| compound | symmetry | functional | result |
|---|---|---|---|
| Te5Se | I4/mmm | r2SCAN+rVV10 | width of the spectral range with hyperbolic behavior 0.00 eV; metric chroma (C*) 0.0; CIELAB L* 99; a* 0.00; yellowness (b*) 0.0; lowest plasma energy Ep over electric-field directions 8.48 eV |
| TiPd3Pt4 | I4/mmm, tetragonal | r2SCAN | width of the spectral range with hyperbolic behavior 0.00 eV; metric chroma (C*) 4; CIELAB L* 86; a* 1; yellowness (b*) 4; lowest plasma energy Ep over electric-field directions 2.73 eV |
| Sc12Hf4N15 | Im-3m, cubic | r2SCAN | width of the spectral range with hyperbolic behavior 0.00 eV; metric chroma (C*) 23; CIELAB L* 49; a* 19; yellowness (b*) 14; lowest plasma energy Ep over electric-field directions 3.58 eV |
| PrNdTe2 | P63mc | r2SCAN+rVV10 | width of the spectral range with hyperbolic behavior 0.00 eV; metric chroma (C*) 33; CIELAB L* 65; a* 17; yellowness (b*) 29; lowest plasma energy Ep over electric-field directions 1.91 eV |
| SbTe | P-3m1, trigonal | r2SCAN+rVV10 | width of the spectral range with hyperbolic behavior 0.00 eV; metric chroma (C*) 3; CIELAB L* 88; a* 1; yellowness (b*) -3; solar absorption efficiency of a flat surface 32 % |
| Ti9Ge2N8 | P-3m1, trigonal | r2SCAN | width of the spectral range with hyperbolic behavior 0.00 eV; metric chroma (C*) 14; CIELAB L* 79; a* 1; yellowness (b*) 14; lowest plasma energy Ep over electric-field directions 2.38 eV |
| MnSb7 | R-3m | r2SCAN | width of the spectral range with hyperbolic behavior 0.00 eV; metric chroma (C*) 1; CIELAB L* 94; a* -1; yellowness (b*) -1; lowest plasma energy Ep over electric-field directions 5.42 eV |
| BiTeSe3 | P21/m, monoclinic | r2SCAN+rVV10 | width of the spectral range with hyperbolic behavior 0.00 eV; metric chroma (C*) 2; CIELAB L* 75; a* -1; yellowness (b*) 1; lowest plasma energy Ep over electric-field directions 1.04 eV |
| BaMg2Cd4 | Pnma, orthorhombic | r2SCAN | width of the spectral range with hyperbolic behavior 0.00 eV; metric chroma (C*) 2; CIELAB L* 86; a* 1; yellowness (b*) -1; lowest plasma energy Ep over electric-field directions 2.17 eV |
| Na4RuSi | P4/nmm, tetragonal | r2SCAN | width of the spectral range with hyperbolic behavior 0.00 eV; metric chroma (C*) 15; CIELAB L* 78; a* 8; yellowness (b*) 12; lowest plasma energy Ep over electric-field directions 2.53 eV |
| Li4La3Pt4 | Immm | r2SCAN | width of the spectral range with hyperbolic behavior 0.00 eV; metric chroma (C*) 13; CIELAB L* 68; a* 13; yellowness (b*) 0.0; lowest plasma energy Ep over electric-field directions 2.82 eV |
| Ag2AlO2 | P-3m1 | r2SCAN | width of the spectral range with hyperbolic behavior 0.57 eV; metric chroma (C*) 21; CIELAB L* 64; a* 3; yellowness (b*) 20; lowest plasma energy Ep over electric-field directions 0.82 eV |
| Y3SnSe2 | C2/c, monoclinic | r2SCAN | width of the spectral range with hyperbolic behavior 0.00 eV; metric chroma (C*) 2; CIELAB L* 66; a* -1; yellowness (b*) -1; lowest plasma energy Ep over electric-field directions 3.64 eV |
| Sr4TiTa3O12 | Im-3m, cubic | r2SCAN | width of the spectral range with hyperbolic behavior 0.00 eV; lowest plasma energy Ep over electric-field directions 4.31 eV; intermediate principal plasma energy normalized to the largest 1; absolute reflectance anisotropy between polarizations at 633 nm 0 points; avg. imaginary dielectric constant from band-to-band transitions (800–2500 nm) 0.2 |
| WMo | Fd-3m, cubic | r2SCAN | width of the spectral range with hyperbolic behavior 0.00 eV; metric chroma (C*) 1; CIELAB L* 80; a* 1; yellowness (b*) 1; lowest plasma energy Ep over electric-field directions 7.49 eV |
| LiPd2Al4 | R3m, rhombohedral | r2SCAN | width of the spectral range with hyperbolic behavior 0.00 eV; metric chroma (C*) 4; CIELAB L* 78; a* 0.00; yellowness (b*) 4; lowest plasma energy Ep over electric-field directions 5.98 eV |
| CaHf3S6 | I41/amd, tetragonal | r2SCAN+rVV10 | width of the spectral range with hyperbolic behavior 0.00 eV; metric chroma (C*) 17; CIELAB L* 45; a* -1; yellowness (b*) -17; lowest plasma energy Ep over electric-field directions 2.52 eV |
| Ba4InO | Cmcm | r2SCAN | width of the spectral range with hyperbolic behavior 0.00 eV; metric chroma (C*) 7; CIELAB L* 71; a* 1; yellowness (b*) 7; solar absorption efficiency of a flat surface 53 % |
| Y9Sn4Se10 | Cmmm, orthorhombic | r2SCAN | width of the spectral range with hyperbolic behavior 0.73 eV; metric chroma (C*) 1; CIELAB L* 57; a* 1; yellowness (b*) 1; lowest plasma energy Ep over electric-field directions 0.53 eV |
| CaMgSi4 | Immm | r2SCAN | width of the spectral range with hyperbolic behavior 0.26 eV; metric chroma (C*) 5; CIELAB L* 74; a* 4; yellowness (b*) -3; lowest plasma energy Ep over electric-field directions 4.00 eV |
| Mg6GaGe2 | P-62m, hexagonal | r2SCAN | width of the spectral range with hyperbolic behavior 0.41 eV; metric chroma (C*) 5; CIELAB L* 84; a* -5; yellowness (b*) -1; lowest plasma energy Ep over electric-field directions 2.77 eV |
| La2AlI3 | P-3m1 | r2SCAN | width of the spectral range with hyperbolic behavior 0.02 eV; metric chroma (C*) 5; CIELAB L* 53; a* 5; yellowness (b*) 0.0; lowest plasma energy Ep over electric-field directions 0.14 eV |
| Si2As2Te5 | P-3m1 | r2SCAN+D4 | width of the spectral range with hyperbolic behavior 0.00 eV; metric chroma (C*) 4; CIELAB L* 88; a* -2; yellowness (b*) -4; solar absorption efficiency of a flat surface 26 % |
| Cu2ZnGeTe4 | I-42m, tetragonal | r2SCAN+rVV10 | width of the spectral range with hyperbolic behavior 0.00 eV; metric chroma (C*) 5; CIELAB L* 64; a* -4; yellowness (b*) -4; solar absorption efficiency of a flat surface 66 % |